Cs₃Al₂F₉ (space group P6₃/mmc) by DFT-r2SCAN => per-atom electron population of the occupied Cs(5p) states 5.9, barycentre of the filled part of the Cs 5p band referenced to the valence band edge Ev -4.12 eV, per-atom electron population of the occupied Al(3p) states 0.5, barycentre of the filled part of the Al 3p band referenced to the valence band edge Ev -2.87 eV, per-atom electron population of the occupied F(2p) states 5.7, barycentre of the filled part of the F 2p band referenced to the valence band edge Ev -1.33 eV
NaBi(SO4)2 (space group P21/m) by DFT-r2SCAN => per-atom electron population of the occupied Bi(6s) states 1.9, barycentre of the filled part of the Bi 6s band referenced to the valence band edge Ev -7.84 eV, per-atom electron population of the occupied Bi(6p) states 1.2, barycentre of the filled part of the Bi 6p band referenced to the valence band edge Ev -4.92 eV, per-atom electron population of the occupied S(3p) states 1.2, barycentre of the filled part of the S 3p band referenced to the valence band edge Ev -6.02 eV
RhCu₈ (space group I4/mmm) by DFT-r2SCAN => per-atom electron population of the occupied Rh(4d) states 8.7, centre of gravity of the occupied Rh 4d states with respect to the Fermi energy -2.15 eV, per-atom electron population of the occupied Cu(3d) states 9.8, centre of gravity of the occupied Cu 3d states with respect to the Fermi energy -2.81 eV
ScCuAg (space group P4/mmm) by DFT-r2SCAN => per-atom electron population of the occupied Sc(3d) states 2.0, centre of gravity of the occupied Sc 3d states with respect to the Fermi energy -2.00 eV, per-atom electron population of the occupied Cu(3d) states 9.7, centre of gravity of the occupied Cu 3d states with respect to the Fermi energy -3.04 eV, per-atom electron population of the occupied Ag(4d) states 9.7, centre of gravity of the occupied Ag 4d states with respect to the Fermi energy -5.48 eV
CoMn₂Se₄ (space group C2/m) by DFT-r2SCAN => per-atom electron population of the occupied Co(3d) states 7.7, centre of gravity of the occupied Co 3d states with respect to the Fermi energy -1.85 eV, per-atom electron population of the occupied Mn(3d) states 5.3, centre of gravity of the occupied Mn 3d states with respect to the Fermi energy -3.63 eV, per-atom electron population of the occupied Se(4p) states 4.7, centre of gravity of the occupied Se 4p states with respect to the Fermi energy -3.67 eV
UFe4P12 (space group Im-3) by DFT-r2SCAN => per-atom electron population of the occupied P(3p) states 3.4, barycentre of the filled part of the P 3p band referenced to the valence band edge Ev -4.23 eV
Sr₂Ag₄InBi₃ (space group P-4m2) by r²SCAN+rVV10 => per-atom electron population of the occupied Bi(6s) states 1.8, centre of gravity of the occupied Bi 6s states with respect to the Fermi energy -11.19 eV, per-atom electron population of the occupied Bi(6p) states 4.1, centre of gravity of the occupied Bi 6p states with respect to the Fermi energy -2.69 eV
Hf₂AgIn (space group P4/mmm) by DFT-r2SCAN => per-atom electron population of the occupied In(5p) states 2.3, centre of gravity of the occupied In 5p states with respect to the Fermi energy -3.25 eV
MnCu₅Au₄ (space group C2/m) by DFT-r2SCAN => per-atom electron population of the occupied Mn(3d) states 5.5, centre of gravity of the occupied Mn 3d states with respect to the Fermi energy -3.52 eV, per-atom electron population of the occupied Cu(3d) states 9.8, centre of gravity of the occupied Cu 3d states with respect to the Fermi energy -2.69 eV, per-atom electron population of the occupied Au(5d) states 9.7, centre of gravity of the occupied Au 5d states with respect to the Fermi energy -5.10 eV
MnCuAuGa (space group F-43m) by DFT-r2SCAN => per-atom electron population of the occupied Mn(3d) states 5.6, centre of gravity of the occupied Mn 3d states with respect to the Fermi energy -3.30 eV, per-atom electron population of the occupied Cu(3d) states 9.8, centre of gravity of the occupied Cu 3d states with respect to the Fermi energy -3.25 eV, per-atom electron population of the occupied Au(5d) states 9.6, centre of gravity of the occupied Au 5d states with respect to the Fermi energy -5.72 eV
TiPd₄Zn₂In (space group P4/mmm) by DFT-r2SCAN => per-atom electron population of the occupied In(5s) states 1.2, centre of gravity of the occupied In 5s states with respect to the Fermi energy -6.82 eV, per-atom electron population of the occupied In(5p) states 2.6, centre of gravity of the occupied In 5p states with respect to the Fermi energy -3.81 eV
AuInGa₄ (space group C2/m) by DFT-r2SCAN => per-atom electron population of the occupied Ga(4s) states 1.2, centre of gravity of the occupied Ga 4s states with respect to the Fermi energy -5.75 eV, per-atom electron population of the occupied Ga(4p) states 1.9, centre of gravity of the occupied Ga 4p states with respect to the Fermi energy -3.98 eV